Calculations on Co in an interstitial position (Coᵢ) in InAl₃P₄ in P-43m, No. 215 (alloy with an ordered atomic arrangement) with HSE06 hybrid DFT (remark: a lower state may be missing; less sure for a partly filled d or f shell; the host's gap may be too narrow; this method missed its lab check) yield an E(+/2+) - E_VBM of 0.53 eV, an E_CBM - E(+/2+) of 1.87 eV, an E(0/+) - E_VBM of 1.94 eV and an E_CBM - E(0/+) of 0.46 eV. Calculations on an O vacancy (charge 0; 1.1 Å into the amorphous HfO2 from the interface; nearest its centre are Hf at 1.9 Å, Hf at 2.1 Å and Hf at 2.2 Å) in a stack of amorphous HfO2 on amorphous InGa3Zn2O8 with PBEsol on HSE06 geometries (remark: atoms' shifts narrowly missed their lab check; one small model of the interface) yield an initial-state Zn 2p binding energy shift due to the defect, for a single atom 3.8 Å from the defect centre of 0.13 eV and an initial-state Ga 2p binding energy shift due to the defect, for a single atom 3.8 Å from the defect centre of 0.13 eV. With r²SCAN + one-dimensional multiphonon theory with HSE06 coupling, we obtain for Sn on the La site (Sn_La) in hexagonal lanthanum oxide (M_tot = 0 μ_B at q = +1, M_tot = 1 μ_B at q = 0, metastable state at q = 0) (remark: one charge is never the lowest (negative U); the carrier changes its orbital on the way; one vibration describes it poorly; from an extrapolated curve; other routes probably dominate; such values missed their lab check badly, and real capture can be far faster) an electron-capture cross section of the +1 charge state at 300 K, direct multiphonon process of 4.9e-16 cm². Calculations on substitutional carbon (C_O) with additional fluorine near the a-Al₂O₃/a-InGaZnO₄ heterointerface (1.2 Å deep in a-InGaZnO₄, measured from interface 1) with HSE06 hybrid DFT (remark: one site in one model; its depth differs with its charge) yield a net magnetic moment (spin only) in charge state +5 of 0.00 μB. With r2SCAN meta-GGA, we obtain for a Zn atom (bonded to 4 O; 3.70 Å from the defect) at an O vacancy holding two H (charge 0; as two H on metals; the missing O was bonded to 2 In and 1 Ga; nearest metals In at 1.8 Å, In at 2.1 Å, Ga at 2.9 Å, In at 3.2 Å and In at 3.5 Å) in amorphous InGaZnO_x (In/Ga/Zn molar ratio 10/1/1) (remark: not checked against measurements; a learned potential made the glass; with the core hole its sign may differ) a Zn 1s BE shift (initial state only) vs. mean Zn BE of the defect-free film of -0.10 eV and an initial-state zinc 1s core-electron binding energy minus that of the same atom without the defect of -0.04 eV. Calculations on an ordered monolayer of the sulfonic acid C12H26O3S (R-SO3H → RSO3* + H*, R = dodecyl, H* on a surface anion) on bare AlN(10-10) (4.32 molecules per nm², 2 per cell) with optB88-vdW on rev-vdW-DF2 geometries (remark: not checked against measurements) yield a monolayer formation energy per molecule from the uncoated substrate and the vapor (negative values favorable) of -5.82 eV. With rev-vdW-DF2 with HSE06 band edges, we obtain for interstitial K in FeSi-type RuSi in P213 (with the pure elements as reservoirs) (remark: an unsure finite-size correction; a lower state may be missing; the guest may have taken a host atom's site; not checked against measurements) a formation energy with the Fermi level at midgap of 10.97 eV and a most stable charge state with the Fermi level at midgap of 1 e. With ωB97X-D3(BJ), we obtain for the reactant complex for gas-phase abstraction from Al(C₂H₅)₃ by atomic fluorine to give Al(CH₃CH)(C₂H₅)₂ and HF (S = 1/2) an entropy minus the summed entropies of the isolated reactants, all at 1 bar and 298 K of -114.7 J/(mol K), a length of the additional Al-F bond between the two reactants of 1.68 Å, a MBO of the extra Al–F bond between the two reactants of 1.03, a Hirshfeld charge of the first reactant fragment of 0.33 e and a total spin population on the atoms of the first reactant of 0.98.